| Formula | Symmetry | Case | Functional | Result |
|---|---|---|---|---|
| B4C | Cm | interstitial F | DD-RSH-CAM | d$_{NN}$(F–B) at q = +1 1.36 angstrom; d$_{NN}$(F–B) at q = -1 1.34 angstrom |
| cubic boron monoarsenide | - | As-site F | DD-RSH-CAM | d$_{NN}$(F–B) at q = +1 1.41 angstrom; fluorine displacement from the lattice site in the +1 charge state 0.66 angstrom; d$_{NN}$(F–B) at q = 0 1.38 angstrom; fluorine displacement from the lattice site in the 0 charge state 0.74 angstrom; d$_{NN}$(F–B) at q = -1 1.37 angstrom; fluorine displacement from the lattice site in the -1 charge state 0.75 angstrom |